## tungsten thermal ALD on the W(110) surface by alternating WO2Cl2 and Si2H6 pulses, doses: 10 Pa for 2 s then 100 Pa for 10 s, with 5 s purges
a mean-field microkinetic model on rev-vdW-DF2 (worse than guessing on published processes) results
remark: this model missed its lab check; some by-products' volatility is assumed; saturation is unsure, as dense layers rebuild the surface; no growth of W, with solid SiO2 favoured; that may be false, as this functional puts deposition too far uphill
net W growth per cycle (100 °C): 0.00 atoms/nm²
net W growth per cycle (200 °C): 0.00 atoms/nm²
net W growth per cycle (300 °C): 0.00 atoms/nm²
net W growth per cycle (400 °C): 0.00 atoms/nm²